Calculated properties

Task: estimate the Stillinger-Weber (force field) result for 4H-ZnS (P63mc).
Answer: lowest zone-center optical phonon frequency (negative if imaginary) 56.65 cm⁻¹

Q: What does DFT-r2SCAN give for FeGe2V2O8 (P21/c)?
A: The net spin moment is 0.00 Bohr magnetons per atom.

Task: estimate the DFT-PBEsol result for cubic perovskite lead metastannate (at the lattice parameters of CaSnO₃).
Answer: lowest zone-center optical phonon frequency (negative if imaginary) -108.6 cm⁻¹

Task: estimate the DFT-PBE result for the hafnium zirconium tin sulfide HfZr₂SnS₈ (C2/m, monoclinic) ((001) biaxial strain, ε∥ = +3%, ε⊥ = 0).
Answer: average distance from each atom to its closest neighbor 2.592 Å, d_min(Sn–first shell) 2.616 Å and longest Sn–X distance (X = first-shell neighbor) 2.621 Å

Q: What does DFT-PBEsol give for silver aluminum sulfide (P3m1, trigonal) ([11̄00] axis strained uniaxially by -1%)?
A: The lowest zone-center optical phonon frequency (negative if imaginary) is 45.47 cm⁻¹, the average ε∞ is 8.101 and the n∞ (orientational average) is 2.846.
Measurements on unstrained AgAlS2 (chalcopyrite, I-42d) find a refractive index of 2.3.

Q: What does DFT-PBE give for hafnium titanate (I4̄m2, tetragonal)?
A: The atomic volume is 12.9 Å³ per atom.

Task: estimate the DFT-r2SCAN result for Si5CGe4 (R3m) (+3% uniaxial strain along [1-100]).
Answer: atomic volume 19.5 Å³ per atom

Q: What does DFT-PBEsol give for lead metaantimonate (R3̄m, rhombohedral)?
A: The calculated Eg (direct) is 2.218 eV.

Q: What does PET-OMat-S (machine-learned potential) give for Li4AgInSi2 (R-3m)?
A: The lowest zone-center optical phonon frequency (negative if imaginary) is 47.73 cm⁻¹.

Q: What does DFT-PBEsol give for the yttrium chromium germanide YCrGe₂ (Cmcm, orthorhombic)?
A: The net spin moment is 0.67 Bohr magnetons per atom.

Task: estimate the PET-OMAD-S (machine-learned potential) result for TaSiC₂ (P6₃mc, hexagonal).
Answer: K0 203 GPa

Task: estimate the MACE-MPA-0 (machine-learned potential) result for the strontium aluminum zirconium oxide SrAl₂ZrO₆ (P4/mmm, tetragonal) (remark: without LO-TO splitting).
Answer: highest-frequency Γ mode without LO–TO splitting 820 cm⁻¹